DFT results

Q: What does DD-RSH-CAM give for the Ni$_\text{Al}$ defect in AlSb [F$\bar{4}$3m] (remark: spin-orbit coupling matters here, and is left out; may be too deep; less sure for a partly filled d or f shell; this method missed its lab check)?
A: The charge-state transition level (0/−) referenced to the VBM is 0.41 eV and the charge-state transition level (0/−) under the CBM is 1.39 eV.

Q: What does DD-RSH-CAM give for the Bi$_\text{Zr}$ defect in tetragonal ZrO$_{2}$ (remark: spin-orbit coupling matters here, and is left out; this method missed its lab check)?
A: The charge-state transition level (+/−) referenced to the VBM is 2.79 eV and the charge-state transition level (+/−) under the CBM is 3.88 eV.

Q: What does LAK on r2SCAN geometries give for an O atom (bonded to 2 In and 1 Ga at 1.85 to 2.12 Å) in amorphous In-Ga oxide (In:Ga = 1:1) (defect-free, quenched sample 1) (remark: such values missed their lab check; a learned potential made the glass)?
A: The ¹⁷O QCC (C_Q) is 5.67 MHz.

Q: What does r2SCAN meta-GGA give for a Zn atom (bonded to 4 O; to 5 O without the defect; 2.25 Å from the defect) at an O vacancy (charge +2; the missing O was bonded to 2 In and 2 Zn; nearest metals In at 2.2 Å, Zn at 2.3 Å, Zn at 2.4 Å, In at 2.6 Å and Zn at 3.4 Å) in amorphous indium zinc oxide with an atomic In:Zn ratio of 1:2 (remark: not checked against measurements; a learned potential made the glass; includes a lasting rearrangement of the glass; without the cell's charged background, about 0.2 eV higher per unit of positive charge; with the core hole its sign may differ)?
A: The initial-state chemical shift of the Zn 1s binding energy from its mean in the defect-free film is 0.13 eV and the initial-state contribution to the Zn 1s binding energy shift, referenced to the same atom with no defect present is 0.83 eV.

Task: estimate the r2SCAN meta-GGA result for a free-standing 1.58 nm diameter [111] nanowire of Al [Fm$\bar{3}$m] (85 atoms/cell, 300 K, I ∥ wire axis, site-projected within atomic spheres).
Answer: ballistic conductance projected onto the under-coordinated atoms, normalised to the total 63.0 %

Task: estimate the B3LYP-D4/C-PCM result for the Si-N cleavage reaction in silicon nitride wet etching by aqueous H$_{2}$F$_{3}$⁻ (model cluster Si(NHSiH$_{3}$)$_{2}$F-NHSiH$_{3}$) (with 3 extra explicit water molecules and 1 M etchant, via an associative route) (remark: this method missed its lab check; ωB97M-V's Si-N barriers are far below those from measured etch rates).
Answer: Gibbs free energy rise ΔG (25 °C, between the two barrier-defining points of ωB97M-V) 53.1 kJ mol⁻¹

Q: What does ωB97X-D3(BJ) give for gaseous NbO(OMe)3 (name: trimethoxooxoniobium)?
A: The vibrational zero-point energy is 3.513 eV.

Task: estimate the HISS result for H$_\text{i}$–Sn$_\text{Si}$ in c-Si (net magnetization 1 μB (q = 0), 0 μB (q = -1)) (remark: one charge is never the lowest (negative U); such values missed their lab check).
Answer: lattice relaxation energy in charge state 0, starting from the relaxed structure of charge state -1 0.12 eV, Huang–Rhys factor in charge state 0, starting from the geometry of charge state -1 6.5, ħΩ (charge 0, 0/-1 configuration coordinate) 19 meV, lattice relaxation energy in charge state -1, starting from the relaxed structure of charge state 0 0.14 eV, Huang–Rhys factor in charge state -1, starting from the geometry of charge state 0 6.8 and ħΩ (charge -1, 0/-1 configuration coordinate) 20 meV

Q: What does optB88-vdW//r2SCAN+rVV10 give for the reaction MoCp2H2 → MoH(C5H5)2* + H* (MoCp2H2 = bis(cyclopentadienyl)dihydridomolybdenum) at a full inhibitor layer of aniline (bound by aniline → C6H6N* + ½ H2; 2.0 per nm²) on bare W(110) (1.48 nm² cell) (remark: not checked against measurements; a spectator ligand has slipped on or left its metal)?
A: The reaction energy with the products still adsorbed, referenced to the separated reactants is -1.38 eV.

Task: estimate the RPBE result for the Σ11 (554)/(-1-18)[1-10] asymmetric tilt grain boundary in bcc Mo (remark: not checked against measurements).
Answer: ideal work of separation 3.90 J/m2

Q: What does r2SCAN meta-GGA give for H$_\text{i}$–H$_\text{i}$ in wurtzite GaN (net charge 0 e)?
A: The average Bader charge of 3 Ga atoms 2.1 Å from the defect center is 1.63 e, the average Bader charge of 3 N atoms 2.2 Å from the defect center is -1.60 e, the average Bader charge of 3 N atoms 2.4 Å from the defect center is -1.61 e, the average Bader charge of 3 Ga atoms 2.6 Å from the defect center is 1.61 e and the average Bader charge of 2 Ga atoms 3.9 Å from the defect center is 1.61 e.

Q: What does r2SCAN+rVV10 give for one Pb atom on free-standing pristine monolayer 1H-WS2 (at the transition state for passing through)?
A: The distance from the sheet's mid-plane is 1.37 Å, the Bader charge on the Pb atom is 0.78 e, the Hirshfeld moment on Pb is 0.00 Bohr magnetons, the M$_{tot}$ is 0 Bohr magnetons, the minimum Pb–S separation is 2.30 Å and the minimum Pb–W separation is 2.58 Å.

Q: What does HSE06 on r2SCAN geometries give for an In atom (bonded to 5 O and 1 H; to 6 O without the defect; 2.34 Å from the defect) at an O vacancy holding two H (charge +2; as one H on metal and a hydroxyl; the missing O was bonded to 4 In; nearest metals In at 1.9 Å, In at 2.2 Å, In at 2.3 Å, In at 2.5 Å and In at 3.7 Å) in amorphous In$_{2}$O$_{3}$ (a-In$_{2}$O$_{3}$) (remark: such values missed their lab check, which had only other elements; a learned potential made the glass)?
A: The ¹¹⁵In quadrupole coupling C_Q (eQV_zz/h) is 295 MHz.

Task: estimate the binary-encounter-Bethe (BEB) theory on Hartree-Fock orbitals with an ωB97M-V threshold result for gaseous ZrCl(OH)2 (name: chlorodihydroxozirconium) (remark: not checked against measurements; Hartree-Fock's electronic state may differ from DFT's).
Answer: total electron-impact ionization cross section at 8 eV 0.148 Å², total electron-impact ionization cross section at 10 eV 0.464 Å², total electron-impact ionization cross section at 12 eV 0.730 Å², total electron-impact ionization cross section at 15 eV 1.93 Å², total electron-impact ionization cross section at 20 eV 4.34 Å² and total electron-impact ionization cross section at 30 eV 7.58 Å²

Q: What does a collision-limit estimate on PBE0-D3(BJ) give for the gas-phase reaction SiMe3(acac) → SiMe3 + acac (acac: acetylacetonato) (remark: not checked against measurements)?
A: The upper bound on log10(k∞/s⁻¹) at 200 °C is -23.0, the upper bound on log10(k∞/s⁻¹) at 300 °C is -15.5 and the upper bound on log10(k∞/s⁻¹) at 400 °C is -10.2.

Task: estimate the ωB97M-V/SMD//B3LYP-D4 with 12 explicit outer waters plus a DLPNO-CCSD(T) correction found without them result for the aqueous equilibrium [HfCl2(OH)4]²⁻ + Cl⁻ + H⁺ ⇌ [HfCl3(OH)3]²⁻ + H2O (remark: not checked against measurements, and ωB97M-V/SMD's mean absolute error on binding constants is 1.8 log units).
Answer: log_10 K (25 °C) 4.0

Q: What does ωB97M-V//PBE0-D3(BJ) give for the gas-phase reaction Cu(Me-amd)2 + H2O → Cu(OH)(Me-amd) + HMe-amd (Me-amd: N,N'-dimethylacetamidinato) (remark: not checked against measurements; the saddle lies below the separated products; the reactants first form a complex; the barrier from the reactants' complex may be much higher)?
A: The ΔH‡ (298 K), one step, relative to separated reactants is -5.0 kJ mol⁻¹, the one-step free-energy barrier at T = 298 K and p = 1 bar, measured from the isolated reactants is 43 kJ mol⁻¹, the one-step free-energy barrier at T = 500 K and p = 1 bar, measured from the isolated reactants is 75 kJ mol⁻¹ and the one-step free-energy barrier at T = 700 K and p = 1 bar, measured from the isolated reactants is 107 kJ mol⁻¹.

Q: What does LAK on r2SCAN geometries give for an O atom (bonded to 2 In and 1 Ga; 2.87 Å from the defect) at interstitial H (charge -1; as H on metal; nearest metals Ga at 1.6 Å, Zn at 1.7 Å, Ga at 3.1 Å, Ga at 3.1 Å and Ga at 3.1 Å) in amorphous InGaZnO4 of low density (5.53 g/cm³) (remark: such values missed their lab check; a learned potential made the glass; usually not the lowest form at this charge)?
A: The ¹⁷O QCC (C_Q) is 4.05 MHz.

Task: estimate the HSE06 hybrid DFT result for Mg2Cu3Si [P63/mmc] (remark: not checked against measurements).
Answer: resistivity–mean free path product for transport along a, constant-λ approximation 21.2 ×10⁻¹⁶ Ω m², ρλ along the c axis at constant λ 9.49 ×10⁻¹⁶ Ω m² and ρλ averaged over directions at constant λ 15.0 ×10⁻¹⁶ Ω m²

Q: What does r2SCAN-D4//ωB97X-D3(BJ) give for the gas-phase dissociative electron attachment e⁻ + BMeI2 → BMeI + I⁻ (remark: not checked against measurements)?
A: The reaction threshold energy from thermochemistry at 0 K is 0.38 eV.

Q: What does LAK give for AuLaSb [P6$_{3}$/mmc] (geometry optimized at the r²SCAN level) (remark: without dispersion, so weakly bound layers or chains may lie too far apart; its Fermi surface is small, so slight doping could change this greatly)?
A: The resistivity–mean free path product for transport along a, constant-λ approximation is 360 ×10⁻¹⁶ Ω m², the ρλ along the c axis at constant λ is 636 ×10⁻¹⁶ Ω m² and the resistivity-mean free path product ρλ in the constant-λ approximation (from the orientationally averaged conductivity) is 421 ×10⁻¹⁶ Ω m².

Q: What does HSE06 on r2SCAN geometries give for an O atom (bonded to 4 Zn; 3.20 Å from the defect) at an O vacancy (charge 0; the missing O was bonded to 1 In and 3 Zn; nearest metals Zn at 1.6 Å, Zn at 1.8 Å, In at 1.9 Å, Zn at 3.1 Å and Zn at 3.2 Å) in amorphous indium zinc oxide with an atomic In:Zn ratio of 1:3 (remark: such values missed their lab check; a learned potential made the glass; it may ionize in a larger cell)?
A: The ¹⁷O QCC (C_Q) is -4.22 MHz.

Task: estimate the transition-state theory on rev-vdW-DF2//r2SCAN+rVV10 result for the ligand transfer F* + GeCl4 → Cl* + GeFCl3, which hands Cl to a top In atom (originally bonded to 6 F) on InF3(01-12) (1.17 nm² cell) (remark: r2SCAN+rVV10 missed its lab check on barriers).
Answer: log10 of the rate in s⁻¹ at which a free site reacts over the barrier with the gas at 1 Torr, 150 °C 1.6, log10 of the rate in s⁻¹ at which a free site reacts over the barrier with the gas at 1 Torr, 250 °C 1.5, log10 of the rate in s⁻¹ at which a free site reacts over the barrier with the gas at 1 Torr, 350 °C 1.5, log10 k (k in s⁻¹) at 150 °C, starting from the adsorbed state 10.4, log10 k (k in s⁻¹) at 250 °C, starting from the adsorbed state 10.9 and log10 k (k in s⁻¹) at 350 °C, starting from the adsorbed state 11.2

Task: estimate the r2SCAN + Boltzmann transport with a constant mean free path result for Sc5Sn3 [P63/mcm] (r2SCAN structure) (remark: not checked against measurements).
Answer: three-axis average of the transverse orbital MR at a field-mean free path product of 100 T nm 2.2 %, three-axis average of the transverse orbital MR at a field-mean free path product of 1000 T nm 57 %, longitudinal orbital magnetoresistance Δρ/ρ at Bℓ = 100 T nm, averaged over three axes 0.90 % and longitudinal orbital magnetoresistance Δρ/ρ at Bℓ = 1000 T nm, averaged over three axes 19 %

Task: estimate the PBEsol ΔSCF on r2SCAN+rVV10 geometries result for a C atom (in C6H18HfN3; bonded to 3 H and N; one of 6 alike) of the adsorbed product of the step Hf(NMe2)4 → Hf(NMe2)3* + NMe2* on bare (101) surface of anatase TiO$_{2}$ (0.86 nm⁻² coverage) (remark: its lab check passed, but had no case like this; the product may have lower forms).
Answer: C 1s binding energy (referenced to the vacuum level of the adsorbate-free surface, calibrated to one measured line) 290.67 eV

Task: estimate the HSE06 hybrid DFT result for Be on C's site in C [Fd-3m] (net spin 2 μB at charge 0 and 1 μB at charge -1) (remark: the spin is unsure).
Answer: mass-weighted displacement ΔQ between charge states 0 and -1 0.43 amu^½ Å and peak atomic displacement for the 0/-1 charge-state pair 0.09 Å

Q: What does r2SCAN+rVV10 give for a P4mm BaTiO$_{3}$(001) slab between two SrO-terminated SrRuO$_{3}$(001) electrodes held at the same potential (17 cation planes thick, ending in TiO2, cubic perovskite SrRuO3 strained to fit the film, abrupt single-domain model, with Al in place of all the outermost cations at its top interface, polarized toward the top interface, reached by spontaneous reversal from the opposite polarity, planes counted from the interface that the polarization points away from) (remark: not checked against measurements)?
A: The LDOS at E$_{F}$ (cation plane 13) is 0.00013 per eV per cation, the LDOS at E$_{F}$ (cation plane 14) is 5.6e-05 per eV per cation, the LDOS at E$_{F}$ (cation plane 15) is 0.0029 per eV per cation, the LDOS at E$_{F}$ (cation plane 16) is 0.0032 per eV per cation and the LDOS at E$_{F}$ (cation plane 17) is 0.0020 per eV per cation.

Task: estimate the rev-vdW-DF2 result for C$_{2}$H$_{5}$* → C$_{2}$H$_{4}$* + H* on the Si-terminated TaSi$_{2}$(10$\bar{1}$2) surface (remark: this method missed its lab check).
Answer: E$_{a}$ from the adsorbed reactant 1.13 eV

Q: What does HISS give for the C$_\text{i}$ defect in monoclinic HfO$_{2}$ [P2$_{1}$/c] (net spin moment: 0 μB for charge 0, 1 μB for charge -1, metastable defect configuration for charge 0) (remark: a lower electronic state was found; one charge is never the lowest (negative U); such values missed their lab check)?
A: The vertical optical emission energy, conduction band to defect, charge 0 before capture is 0.69 eV and the vertical defect-to-conduction-band transition energy, initial charge -1 is 3.85 eV.

Q: What does transition-state theory on rev-vdW-DF2//r2SCAN+rVV10 give for the reaction Ru(EtCp)2 → C14H17Ru* + H* (by C-H scission; Ru(EtCp)2 = bis(ethylcyclopentadienyl)ruthenium) at a full inhibitor layer of HCOOH (bound by HCOOH → CHO2* + ½ H2; 6.7 per nm²), less one molecule per cell, on bare Cu(111) (1.48 nm² cell, gas at 10 Pa) (remark: not checked against measurements; an unconfirmed saddle; assumes that the H is carried off; with estimated vibrations)?
A: The common logarithm of the net per-site reaction rate in s⁻¹ at 150 °C, competition from other reactions ignored is -11.7, the common logarithm of the net per-site reaction rate in s⁻¹ at 250 °C, competition from other reactions ignored is -9.6 and the common logarithm of the net per-site reaction rate in s⁻¹ at 350 °C, competition from other reactions ignored is -8.1.

Q: What does DFT-LDA give for Pca21-phase Hf$_{0.5}$Zr$_{0.5}$O$_{2}$ doped with 6.25% Ga and 6.25% Sc (cation-site basis) and containing 3.12% compensating O vacancies (O-site basis) (no applied stress, random alloy modelled by one Hf$_{14}$Zr$_{14}$Ga$_{2}$Sc$_{2}$O$_{62}$ SQS, single-domain, axis convention: 1 the longest axis, 3 parallel to P on the fluorite-referenced branch) (remark: not checked against measurements; a more distorted form of the stress-free polar phase is lower)?
A: The piezo coefficient d33 is -4.2 pm/V, the piezo coefficient d31 is -5.8 pm/V, the piezo coefficient d32 is -3.3 pm/V, the piezo coefficient d15 is -3.9 pm/V, the piezo coefficient d24 is 6.5 pm/V and the thin-film piezoelectric coefficient d33,f along c, substrate-clamped is -6.73 pm/V.

Task: estimate the r2SCAN meta-GGA result for wurtzite GaN with 33.3% Y on the cation sublattice ((0001) thin film under -1% biaxial strain, one quasirandom Ga$_{32}$Y$_{16}$N$_{48}$ supercell, monodomain state) (remark: not checked against measurements).
Answer: elastic constant C$_{11}$ 237 GPa, elastic constant C$_{12}$ 128 GPa, elastic constant C$_{13}$ 119 GPa, elastic constant C$_{33}$ 226 GPa and elastic constant C$_{44}$ 56 GPa